Mg2Zn3S3Te2 [R3m], (11-20) surface, 8.2 Å film by HSE06 hybrid DFT → ionization potential 6.09 eV
orthorhombic Sn2GeSiO8(010) surface [Imm2, No. 44], 9.7 Å thick layer by DFT (PBEsol) → ionization potential 7.04 eV
tetragonal Rb2NaLaF6(100) surface [I4/m, No. 87], 9.5 Å thick layer by HISS → ionization potential 8.62 eV
trigonal CsSrSbBr6(11-20) surface [P312, No. 149], 11.4 Å thick layer by HSE06 hybrid DFT (remark: doubtful: the cells may differ in a second way, such as a distortion that only some of them made, so their differences needn't come from the stated change) → ionization potential 7.11 eV
rhombohedral CaZrO3(11-20) surface [R3c, No. 161], 8.4 Å thick layer by HSE06 hybrid DFT → ionization potential 6.90 eV
ScI3, Sc-site Y in a sheet, on 1 of 8 sublattice sites by N12-SX → ionization potential 6.79 eV
cubic K2YO6I(110) surface [Fm-3m, No. 225], 5.8 Å thick layer by r2SCAN meta-GGA → ionization potential 5.94 eV
rhombohedral MgHg2Zn2Te5(11-20) surface [R3m, No. 160], 6.7 Å thick layer by HSE06 hybrid DFT → ionization potential 5.65 eV
CoAlCl6, neutral Al vacancy in a sheet, supercell of 32 atoms by HSE06 hybrid DFT (remark: doubtful: the cells may be in different spin or electronic states, so their differences needn't come from the stated change) → ionization potential 8.11 eV
In2Si2TeS5, sheet by r2SCAN meta-GGA (remark: doubtful) → ionization potential 6.40 eV
tetragonal InAl2P2Sb(100) surface [I-4m2, No. 119], 4.1 Å thick layer by LAK → ionization potential 5.12 eV
InGaSb2 [Pmc21], (110) surface, 11.6 Å film by HISS → ionization potential 5.07 eV